Computed values

formula	symmetry	system	method	remark	result
a-Al₂O₃ (7.2 OH/nm²)	-	reaction O-[C2H5]* + MoO2Cl2 → O-MoOCl2(O[C2H5])* at a full inhibitor layer of iodoethane (bound by EtI + H* → C2H5* + HI; 4.5 per nm²), less one molecule per cell,, A = 1.11 nm², P = 10 Pa	transition-state theory on r2SCAN+rVV10	not checked against measurements; one patch of a glass that a learned potential made; the slab has a lower form; with estimated vibrations	log10 of the net turnover frequency in s⁻¹ at 250 °C, neglecting competing reactions -15.3; log10 of the net turnover frequency in s⁻¹ at 400 °C, neglecting competing reactions -12.0; log10 of the net turnover frequency in s⁻¹ at 550 °C, neglecting competing reactions -10.0
zinc-blende GeSi	F-43m	W on Si's site, with the pure elements as reservoirs	HSE06	a hybrid suits this metal reservoir poorly; not checked against measurements	formation energy (E_F = E_g/2) 3.87 eV; q minimizing the formation energy E_f(q) at E_F = E_g/2 above the VBM 0.00 e; formation energy in the 0 charge state with the Fermi level at the valence band maximum 3.87 eV; formation energy in the -1 charge state with the Fermi level at the valence band maximum 4.93 eV